[DFT-PBEsol] β-Si3N4(0001) with 6.0 NH2/nm² and 6.0 NH/nm², band of the Hf-N stretch of NH2 bonded to Hf (mixed with the rock of NH2 bonded to Hf and Si; motion of the slab's own bonds; one mode per cell) at the reacting site after the step N-HfCl3* + NH3 → N-HfCl2(NH2)* + HCl (earlier: HfCl4 binds at N-H and loses Cl as HCl), 1.5 nm² supercell (remark: not checked against measurements; the product may have lower forms; less sure, as it couples to atoms that were held): IR band intensity per simulation cell (electric field along the surface normal) = 2.1 km/mol
[DFT-PBEsol] low-cristobalite SiO2(101) (single-silanol coverage: 4.9 nm⁻²), band of the bend of OH bonded to Si (the highest in wavenumber of 3 such; one mode per cell) at the reacting site after the step O-H* + SiMe2(NMe2)2 → O-SiMe(NMe2)2* + CH4, 1.6 nm² supercell (remark: not checked against measurements; the product may have lower forms; rough, from few k-points): in-plane infrared intensity I_x + I_y per cell = 27 km/mol
[DFT-PBEsol] hydroxylated monoclinic HfO2(-111) slab carrying 2.3 bridging and 2.3 terminal OH groups per square nanometer, band of the rock of CH3 bonded to Si (mixed with the bend of OH bonded to two Hf; antisymmetric Si-C stretch of CH3 bonded to Si; the 2nd highest in wavenumber of 3 such; 2 modes per cell) at the reacting site after the step O-H* + SiMe3Cl → O-SiMe3* + HCl, 1.3 nm² supercell (remark: not checked against measurements; the product may have lower forms; rough, from few k-points): in-plane infrared intensity I_x + I_y per cell = 46 km/mol
[rev-vdW-DF2] hydroxylated MgO(111), with 13.1 bridging OH per nm², band of the O-H stretch of OH bonded to three Mg (4 modes per cell) at the reacting site before the step O-H* + SiMe3(NMe2) → O-SiMe3* + HNMe2, 0.9 nm² cell (remark: not checked against measurements): IR band intensity per simulation cell (electric field along the surface normal) = 6.1 km/mol
[DFT-PBEsol] AlN(10-10) surface with each top-layer Al capped by one NH2 and each top-layer N by one H, band of the C-C stretch of CH3 bonded to C (mixed with the rock of CH3 bonded to C; one mode per cell) at the reacting site after the step N-H* + Hf(NEtMe)4 → N-Hf(NEtMe)3* + HNEtMe, 0.9 nm² supercell (remark: not checked against measurements; the product may have lower forms): IR band intensity per simulation cell (electric field along the surface normal) = 0.0 km/mol
[DFT-PBEsol] hydroxylated α-Al2O3(1-102) surface with 4.1 terminal and 4.1 bridging OH groups per nm², band of the bend of OH bonded to three Al (the lower in wavenumber of 2 such; 5 modes per cell), 1.2 nm² supercell (remark: not checked against measurements; rough, from few k-points): in-plane infrared intensity I_x + I_y per cell = 420 km/mol
[DFT-PBEsol] otherwise H-covered Ge(001)-2×1, with its top layer of Si, band of the Si-H stretch of SiH2 bonded to two Ge (the lower in wavenumber of 2 such; one mode per cell) at the reacting site before the step Cl* + H* → HCl(g) (with both atoms from the first of two neighbouring top atoms that aren't dimerised (SiH-Cl and SiH-H); each site atom also has an outer H), 2.6 nm² cell (remark: not checked against measurements; rough, from few k-points): in-plane infrared intensity I_x + I_y per cell = 160 km/mol
[r2SCAN+rVV10] pristine Ru(0001), band of the symmetric Ru-F stretch of F bonded to three Ru (one mode per cell) at the reacting site before the step F* + H* → HF (earlier: HF dissociates at a bond to H), 1.0 nm² supercell (remark: not checked against measurements): IR band intensity per simulation cell (electric field along the surface normal) = 7.0 km/mol
[rev-vdW-DF2] otherwise H-covered Si(110), band of the twist of SiH2 bonded to Cl and Si (one mode per cell) at the reacting site before the step SiH2Cl* → SiH* + HCl(g) (at two bonded surface atoms (Si-SiH2Cl and Si-H)), 1.3 nm² cell (remark: not checked against measurements): IR band intensity per simulation cell (electric field along the surface normal) = 0.1 km/mol
[DFT-PBEsol] H-covered In0.5Ga0.5P(001)-2×2, band of the wag of PH2 bonded to P (one mode per cell) at the reacting site after the step PH3(g) + H* → PH2* + H2(g) (at a surface P atom; with one H on each dimer), 1.3 nm² supercell (remark: not checked against measurements; the product may have lower forms): IR band intensity per simulation cell (electric field along the surface normal) = 0.8 km/mol
[DFT-PBEsol] a-InGaZnO4 surface at a coverage of 6.9 OH/nm², band of the O-H stretch of hydrogen-bonded OH bonded to In and Zn (one mode per cell), 1.2 nm² supercell (remark: not checked against measurements; one small patch, and a learned potential made the glass; rough, from few k-points): in-plane infrared intensity I_x + I_y per cell = 600 km/mol
[DFT-PBEsol] Si0.5Ge0.5(100)-(2×1), with one H on each dimer atom, band of the antisymmetric Mo-O stretch of O bonded to Mo (one mode per cell) at the reacting site after the step Si-H* + MoO2Cl2 → Si-MoO2Cl* + HCl, 1.2 nm² cell (remark: not checked against measurements; one random arrangement of the alloy; the product may have lower forms): IR band intensity per simulation cell (electric field along the surface normal) = 9.7 km/mol